[transition-state theory on rev-vdW-DF2//r²SCAN+rVV10] Si(100)-2×1 with the dangling bond of every dimer atom saturated by one H, etch step (*Si)SiBr3 + HBr(g) → *SiH + SiBr4(g) (HBr breaking the last Si-Si back bond; once the site has reacted with 2 HBr), in-plane cell area of 1.18 nm² (remark: r2SCAN+rVV10 missed its lab check on barriers; a lower path may exist): base-10 logarithm of the reaction rate in s⁻¹ per unoccupied site, starting from the gaseous reactant at 1 Torr and 25 °C = -21.2, base-10 logarithm of the reaction rate in s⁻¹ per unoccupied site, starting from the gaseous reactant at 1 Torr and 250 °C = -10.9, base-10 logarithm of the reaction rate in s⁻¹ per unoccupied site, starting from the gaseous reactant at 1 Torr and 600 °C = -5.3, log10(k/s⁻¹) for barrier crossing from the adsorbed state at 25 °C = -15.3, log10(k/s⁻¹) for barrier crossing from the adsorbed state at 250 °C = -3.7